{"compound": "Ca2CdSe2F2", "space_group": "P-4m2, no. 115", "method": "mTASK", "remark": "doubtful", "harmonic average of the effective mass of holes over crystal directions [m₀]": 0.972}
{"compound": "K2ScSbS4", "space_group": "P2/m, no. 10", "method": "HLE17", "remark": "doubtful", "harmonic average of the effective mass of holes over crystal directions [m₀]": 0.782}
{"compound": "Ca5Au2O8", "space_group": "I4/mmm, no. 139", "method": "AM05", "harmonic average of the effective mass of holes over crystal directions [m₀]": 1.556}
{"compound": "In6P4SbAs", "space_group": "Cm, no. 8", "method": "HSE", "harmonic average of the effective mass of holes over crystal directions [m₀]": 0.130, "formation energy referenced to the Cm phases of In3P2As and In3P2Sb [meV/atom]": 2.449}
{"compound": "KTlCu2Cl4", "space_group": "I222, no. 23", "method": "LDA", "harmonic average of the effective mass of holes over crystal directions [m₀]": 1.594}
{"compound": "PbHg4S5", "space_group": "Imm2", "method": "r2SCAN+rVV10", "harmonic average of the effective mass of holes over crystal directions [m₀]": 1.713}
{"compound": "Zn3STe2", "space_group": "Cmc21", "method": "PBEsol+D3(BJ)", "harmonic average of the effective mass of holes over crystal directions [m₀]": 0.299}
{"compound": "MgLiCuSnS4", "space_group": "I-4, no. 82", "method": "r²SCAN", "harmonic average of the effective mass of holes over crystal directions [m₀]": 0.954, "highest zone-center phonon frequency of the computed cell [cm^-1]": 381.8, "formation energy referenced to the I-42m phases of MgCu2SnS4 and MgLi2SnS4 [meV/atom]": 2.022}
{"compound": "Al4PBiSb2", "space_group": "R3m, no. 160", "method": "r²SCAN", "remark": "doubtful: the gap is so narrow that the bands may be inverted", "harmonic average of the effective mass of holes over crystal directions [m₀]": 0.157}
{"compound": "Na2HgTe", "space_group": "Fm-3m, no. 225", "method": "GGA-PBEsol", "harmonic average of the effective mass of holes over crystal directions [m₀]": 0.224, "G_VRH [GPa]": 15.51, "VRH-averaged elastic modulus E [GPa]": 38.35, "elastic modulus C11 [GPa]": 48.71, "elastic modulus C12 [GPa]": 11.98}
{"compound": "Li6SbAs", "space_group": "P4/nmm, no. 129", "system": "2:2 superlattice", "method": "GGA-PBEsol", "harmonic average of the effective mass of holes over crystal directions [m₀]": 0.309, "G_VRH [GPa]": 29.77, "VRH-averaged elastic modulus E [GPa]": 70.40, "Hill-averaged Poisson ratio": 0.182, "longitudinal sound speed in the polycrystalline material [km s⁻¹]": 4.945, "transverse sound velocity vt of the polycrystalline aggregate [km s⁻¹]": 3.083}
{"compound": "Zn2Cd5Te7", "space_group": "Imm2", "method": "OFR2", "harmonic average of the effective mass of holes over crystal directions [m₀]": 0.220}
{"compound": "LiAgCaPbBr6", "space_group": "R3", "method": "r²SCAN", "remark": "doubtful", "harmonic average of the effective mass of holes over crystal directions [m₀]": 3.421}
{"compound": "Rb3KI8", "space_group": "Cm, no. 8", "method": "HSE", "remark": "doubtful", "harmonic average of the effective mass of holes over crystal directions [m₀]": 0.235}
{"compound": "Mg2Cd4ZnSe7", "space_group": "R3m, no. 160", "method": "GGA-PBEsol", "harmonic average of the effective mass of holes over crystal directions [m₀]": 0.301, "G_VRH [GPa]": 16.17, "VRH-averaged elastic modulus E [GPa]": 43.93, "elastic modulus C11 [GPa]": 77.58, "elastic modulus C12 [GPa]": 40.23}
{"compound": "Sc2CS", "space_group": "I-42d, no. 122", "method": "OFR2", "harmonic average of the effective mass of holes over crystal directions [m₀]": 0.557}